Computed values

Calculations on rhombohedral Lu₄Ti₃O₁₂ (lutetium titanium oxide) [R3̄] with HSE06 yield a theoretical band gap of 4.24 eV.

Calculations on monoclinic ordered WS₁.₇₅Te₀.₂₅ [Cm] (+1.6% uniaxial strain along [100], other dimensions held) with HSE06@PBE yield a theoretical band gap of 1.33 eV.

Calculations on monoclinic ZrPtS₄ (zirconium platinum sulfide) [P2/m] (+2.4% uniaxial strain along [010]) with HSE06@PBE (remark: doubtful: the step to a band edge, which was taken from another method's bands, may not hold here) yield a theoretical band gap of 1.12 eV.

Calculations on rhombohedral LiNbP₂ (lithium niobium phosphide) [R3̄m] with PBEsol yield a theoretical band gap of 0.00 eV.

Calculations on hexagonal intermetallic CoAl [P6₃/mmc] (on the lattice of CoCu) with PBE yield a theoretical band gap of 0.00 eV. In experiments on unstrained CoAl (Pm-3m), the band gap is 0 eV (metallic, no gap).

Calculations on rhombohedral Cr₂O₃ (chromium oxide) [R3̄c] with PBEsol yield a theoretical band gap of 1.38 eV. Measurements on it find a band gap of 3.5 eV (eskolaite).

With PBEsol, we obtain for tetragonal ZrO₂ (+2.25% shear strain between [110] and [001]) a theoretical band gap of 4.00 eV. In experiments on unstrained ZrO2 (tetragonal, P42/nmc), the band gap is 5.8 eV.

With LDA, we obtain for trigonal VSnS₄ (vanadium tin sulfide) [P3̄m1] a theoretical band gap of 0.00 eV.